First-principles data

At the r2SCAN meta-GGA level, Ge3SeTe2 (Immm) shows a density of 6.081 g/cm³, a mean distance to the nearest neighbour of 2.891 Å, a lattice constant a of 4.141 Å, a lattice constant b of 5.871 Å, a lattice constant c of 12.40 Å and a mean distance from the Ge site to its 6 nearest neighbours of 2.930 Å.
According to r2SCAN meta-GGA, Nb₃Au (Pm3̄n, no. 223) (+1% biaxial strain in the (110) plane) has a density of 11.03 g/cm³, a mean distance to the nearest neighbour of 2.685 Å, a shortest distance from Nb to its first shell of neighbours of 2.600 Å, a longest distance from Nb to its first shell of neighbours of 3.232 Å and a strain normal to the (110) plane of -1.044 %.
At the r2SCAN meta-GGA level, InAl₃BiAs₃ (Pm, no. 6) shows a density of 4.967 g/cm³, a mean distance to the nearest neighbour of 2.512 Å, a lattice constant a of 6.920 Å, a lattice constant b of 4.187 Å, a lattice constant c of 7.263 Å and a β of the conventional cell of 90.02 °.
According to r2SCAN meta-GGA, Ba₂CaNbS₆ (C2/m, no. 12) has a density of 3.849 g/cm³, a mean distance to the nearest neighbour of 2.611 Å, a lattice constant a of 12.36 Å, a lattice constant b of 6.873 Å, a lattice constant c of 7.445 Å and a β of the conventional cell of 125.1 °.
According to r2SCAN meta-GGA, scheelite-type hafnium(IV) silicate (I4₁/a, no. 88) has a density of 7.712 g/cm³, a mean distance to the nearest neighbour of 1.730 Å, a lattice constant a of 4.720 Å, a lattice constant c of 10.46 Å and a mean distance from the Si site to its 4 nearest neighbours of 1.649 Å. When it is measured, the density is 7.76 g/cm³ (scheelite type) and a = 4.719, c = 10.433 Å (scheelite type).
According to r2SCAN meta-GGA, BeMg₃S₂Se₂ (R3m, no. 160) has a density of 2.842 g/cm³, a mean distance to the nearest neighbour of 2.361 Å, a lattice constant a of 3.961 Å, a lattice constant c of 39.22 Å and a mean distance from the Mg site to its 4 nearest neighbours of 2.477 Å.
At the GGA-PBEsol level, BaHgIn3 (I-4m2) shows a density of 7.937 g/cm³, a mean distance to the nearest neighbour of 3.035 Å, a lattice constant a of 4.885 Å, a lattice constant c of 11.96 Å and a mean distance from the Hg site to its 4 nearest neighbours of 2.912 Å.
At the r2SCAN meta-GGA level, VWN₂ (Pmm2, no. 25) shows a density of 11.56 g/cm³, a mean distance to the nearest neighbour of 2.119 Å, a lattice constant a of 2.761 Å, a lattice constant b of 2.817 Å, a lattice constant c of 4.853 Å and a mean distance from the V site to its 6 nearest neighbours of 2.116 Å.
According to r2SCAN meta-GGA, TiFeCoGa (F4̄3m, no. 216) has a density of 8.082 g/cm³, a mean distance to the nearest neighbour of 2.494 Å, a lattice constant a of 5.759 Å and a mean distance from the Ga site to its 8 nearest neighbours of 2.494 Å.
At the r2SCAN meta-GGA level, ZrIrCoAl (F4̄3m, no. 216) (+2.4% biaxial strain in the (001) plane) shows a density of 9.912 g/cm³, a mean distance to the nearest neighbour of 2.720 Å, a shortest distance from Ir to its first shell of neighbours of 2.720 Å, a longest distance from Ir to its first shell of neighbours of 2.720 Å and a strain normal to the (001) plane of -2.310 %.
At the r2SCAN meta-GGA level, TaNi₂Si₂ (I4/mmm, no. 139) shows a density of 9.307 g/cm³, a mean distance to the nearest neighbour of 2.338 Å, a lattice constant a of 3.575 Å, a lattice constant c of 9.895 Å and a mean distance from the Ta site to its 16 nearest neighbours of 2.914 Å.
At the r2SCAN meta-GGA level, TiTaMnNi (F4̄3m, no. 216) shows a density of 10.39 g/cm³, a mean distance to the nearest neighbour of 2.610 Å, a lattice constant a of 6.027 Å and a mean distance from the Ni site to its 8 nearest neighbours of 2.610 Å.
According to r2SCAN meta-GGA, BaSrAs2 (P-6m2) has a density of 4.585 g/cm³, a mean distance to the nearest neighbour of 2.935 Å, a lattice constant a of 4.962 Å, a lattice constant c of 6.365 Å and a mean distance from the Sr site to its 6 nearest neighbours of 3.143 Å.
At the r²SCAN+D3(BJ) level, ScBi3Se6 (R3m) shows a density of 6.845 g/cm³, a mean distance to the nearest neighbour of 2.819 Å, a lattice constant a of 4.063 Å, a lattice constant c of 58.31 Å and a mean distance from the Bi site to its 6 nearest neighbours of 2.953 Å.
At the r2SCAN meta-GGA level, Zn₆S₂TeSe₃ (P1, no. 1) shows a density of 5.052 g/cm³, a mean distance to the nearest neighbour of 2.392 Å, a lattice constant a of 6.905 Å, a lattice constant b of 6.913 Å, a lattice constant c of 6.917 Å and a mean distance from Se to its 4 nearest neighbours of 2.461 Å.
At the r2SCAN meta-GGA level, CuLa₂N₂ (I4/mmm, no. 139) shows a density of 7.054 g/cm³, a mean distance to the nearest neighbour of 2.080 Å, a lattice constant a of 3.786 Å, a lattice constant c of 12.13 Å and a mean distance from the Cu site to its 2 nearest neighbours of 1.880 Å.
At the r2SCAN meta-GGA level, CuHg₂GaS₄ (I4̄, no. 82) shows a density of 6.243 g/cm³, a mean distance to the nearest neighbour of 2.364 Å, a lattice constant a of 5.666 Å and a lattice constant c of 10.98 Å.
At the r²SCAN+rVV10 level, Ge₂BiSbSe₅ (R3m, no. 160) shows a density of 6.166 g/cm³, a mean distance to the nearest neighbour of 2.744 Å, a lattice constant a of 3.985 Å, a lattice constant c of 51.17 Å and a mean distance from the Se site to its first shell of neighbours of 2.868 Å.
According to r2SCAN meta-GGA, Sn2Ge4Si3C3 (P1) has a density of 4.957 g/cm³, a mean distance to the nearest neighbour of 2.154 Å, a lattice constant a of 6.382 Å, a lattice constant b of 6.390 Å, a lattice constant c of 6.493 Å and a mean distance from Ge to its nearest neighbour of 2.069 Å.
According to GGA-PBEsol, IrAsO₄ (I4₁md, no. 109) has a density of 8.831 g/cm³, a mean distance to the nearest neighbour of 1.920 Å, a lattice constant a of 6.397 Å, a lattice constant c of 6.087 Å and a mean distance from the Ir site to its 6 nearest neighbours of 1.993 Å.
According to r2SCAN meta-GGA, La₂Ru₄SiGe₃N₂ (Amm2, no. 38) has a density of 7.757 g/cm³, a mean distance to the nearest neighbour of 2.174 Å, a lattice constant a of 5.827 Å, a lattice constant b of 5.818 Å, a lattice constant c of 12.07 Å and a mean distance from Si to its nearest neighbour of 1.740 Å.
At the r2SCAN meta-GGA level, ZrTa₅Pd₂Zn₄ (I4/mmm, no. 139) shows a density of 12.33 g/cm³, a mean distance to the nearest neighbour of 2.729 Å, a lattice constant a of 4.864 Å, a lattice constant c of 16.74 Å, a mean distance from Zr to its 8 nearest neighbours of 2.842 Å and a mean distance from Ta to its 8 nearest neighbours of 2.776 Å.
According to r2SCAN meta-GGA, SrIrCoSi₂ (I4̄m2, no. 119) has a density of 7.609 g/cm³, a mean distance to the nearest neighbour of 2.509 Å, a lattice constant a of 4.026 Å, a lattice constant c of 10.63 Å and a mean distance from the Sr site to its 16 nearest neighbours of 3.271 Å.
According to r2SCAN meta-GGA, KNa₂SbO₄ (I4̄2m, no. 121) has a density of 3.481 g/cm³, a mean distance to the nearest neighbour of 2.105 Å, a lattice constant a of 5.888 Å, a lattice constant c of 7.452 Å and a mean distance from the Sb site to its 4 nearest neighbours of 1.893 Å.
According to HSE06 hybrid DFT, CdBiO₂I (I4mm, no. 107) has a density of 7.609 g/cm³, a mean distance to the nearest neighbour of 2.478 Å, a lattice constant a of 3.962 Å, a lattice constant c of 13.36 Å and a mean distance from the Cd site to its 4 nearest neighbours of 2.290 Å.
At the r2SCAN meta-GGA level, RbKTl₂S₂ (Pm, no. 6) shows a density of 4.971 g/cm³, a mean distance to the nearest neighbour of 2.943 Å, a mean distance from Rb to its 3 nearest neighbours of 3.193 Å and a mean distance from K to its 3 nearest neighbours of 3.072 Å.
According to r2SCAN meta-GGA, SnGe₅N₈ (Pm, no. 6) has a density of 5.418 g/cm³, a mean distance to the nearest neighbour of 1.847 Å, a lattice constant a of 8.116 Å, a lattice constant b of 3.136 Å, a lattice constant c of 8.201 Å and a β of the conventional cell of 119.3 °.
According to r²SCAN+rVV10, Mo₃S₅Se (R3, no. 146) has a density of 5.104 g/cm³, a mean distance to the nearest neighbour of 2.351 Å, a lattice constant a of 5.700 Å, a lattice constant c of 18.28 Å and a mean distance from the Mo site to its 6 nearest neighbours of 2.458 Å.
At the r2SCAN meta-GGA level, Cd2HgZnS4 (R3m) shows a density of 5.349 g/cm³, a mean distance to the nearest neighbour of 2.466 Å, a lattice constant a of 4.064 Å, a lattice constant c of 40.30 Å and a mean distance from the S site to its 4 nearest neighbours of 2.502 Å.
At the r2SCAN meta-GGA level, Sr2Au2BiSb (P-4m2) shows a density of 8.443 g/cm³, a mean distance to the nearest neighbour of 3.054 Å, a mean distance from Bi to its 4 nearest neighbours of 3.091 Å and a mean distance from Sb to its 4 nearest neighbours of 3.036 Å.
At the r²SCAN+D3(BJ) level, Sn₂STeSe₂ (Cm, no. 8) shows a density of 4.462 g/cm³, a mean distance to the nearest neighbour of 2.529 Å, a lattice constant a of 11.34 Å, a lattice constant b of 6.670 Å, a lattice constant c of 6.489 Å and a β of the conventional cell of 122.7 °.
According to r2SCAN meta-GGA, Cs₂CaICl₃ (Immm, no. 71) has a density of 3.095 g/cm³, a mean distance to the nearest neighbour of 2.960 Å, a lattice constant a of 5.424 Å, a lattice constant b of 6.073 Å, a lattice constant c of 17.56 Å and a mean distance from I to its nearest neighbour of 3.037 Å.